Simulation summary

Q: What does PBEsol give for the Ag3CuIn3 (0001) surface (space group P63/mmc, hexagonal) (film thickness 11.2 Å)?
A: The density of states within about 0.2 eV of the Fermi energy is 0.393 states/eV per atom.

Q: What does PBEsol give for the HfPdAs (10-10) surface (space group P-62m, hexagonal) (film thickness 17.2 Å)?
A: The density of states within about 0.2 eV of the Fermi energy is 0.638 states/eV per atom.

Q: What does r2SCAN give for the SrCuPtGe2 (100) surface (space group I-4m2, tetragonal) (film thickness 12.9 Å)?
A: The density of states within about 0.2 eV of the Fermi energy is 0.425 states/eV per atom.

Task: estimate the PBEsol result for a (110) surface slab of Sc2ZrZn (thickness t ≈ 9 Å (ordered-cell indices)).
Answer: density of states within about 0.2 eV of the Fermi energy 1.020 states/eV per atom

Task: estimate the HISS result for the Ta4W4Mo3 (100) surface (space group C2/m, monoclinic) (film thickness 14.3 Å).
Answer: density of states within about 0.2 eV of the Fermi energy 0.595 states/eV per atom

Task: estimate the r2SCAN result for the (110) surface of RuPdGa2 (space group Fm-3m) (4.3 Å film).
Answer: density of states within about 0.2 eV of the Fermi energy 0.544 states/eV per atom

Task: estimate the LDA result for the TiWN (110) surface (space group I41md, tetragonal) (film thickness 8.9 Å).
Answer: density of states within about 0.2 eV of the Fermi energy 0.787 states/eV per atom

Q: What does HSE06 give for TaRh (space group P4/mmm, tetragonal)?
A: The density of states within about 0.2 eV of the Fermi energy is 0.638 states/eV per atom and the Fermi-surface average of v_F is 7.303 10⁵ m/s.